First-principles data

Ag₃Co(CN)₆ (space group P-31m) by r2SCAN -> magnetic moment per atom 0.0 μ_B/atom
NiSe₆Br₂ (space group P-1) by r²SCAN+rVV10 -> magnetic moment per atom 0.0 μ_B/atom
SrZnInP₂ (space group R-3m) by r2SCAN -> magnetic moment per atom 0.0 μ_B/atom
PbHgF₆ (space group R-3) by r²SCAN+rVV10 -> magnetic moment per atom 0.0 μ_B/atom
La₂CuAgI (space group P-6m2) by r²SCAN+rVV10 -> magnetic moment per atom 0.0 μ_B/atom
KLaPdO₃ (space group C2/m) by r²SCAN+rVV10 -> magnetic moment per atom 0.0 μ_B/atom
LiTi₂Al₅ (space group P4/mmm) by r2SCAN -> magnetic moment per atom 0.0 μ_B/atom
Lu₂PI₂ (space group P-3m1) by r²SCAN+rVV10 -> magnetic moment per atom 0.0 μ_B/atom
CsPS₂F₂ (space group Amm2) by r²SCAN+rVV10 -> magnetic moment per atom 0.0 μ_B/atom
Ba3Sr2In5Bi (space group P-6m2) by r2SCAN -> magnetic moment per atom 0.0 μ_B/atom
smithsonite (ZnCO₃) (space group R-3c) by r2SCAN -> magnetic moment per atom 0.0 μ_B/atom
Rb2(N3)Br (space group I4/mmm) by PBEsol -> magnetic moment per atom 0.0 μ_B/atom
Ni₃Ga₃Si₄ (space group Im-3m) by r2SCAN -> magnetic moment per atom 0.0 μ_B/atom
SrHg₃ (space group P6₃/mmc) by r2SCAN -> magnetic moment per atom 0.0 μ_B/atom
PbNi₃O₆ (space group R3) by r²SCAN+U -> magnetic moment per atom 0.0 μ_B/atom
RePoS (space group F-43m) by r2SCAN -> magnetic moment per atom 0.0 μ_B/atom